DFT results

intermetallic TaW4Al6 [Amm2] by EAM (force field) → cell volume per atom 17.6 Å^3/atom
intermetallic Au7CdInGa2 [C2] by HSE06 hybrid DFT → cell volume per atom 19.1 Å^3/atom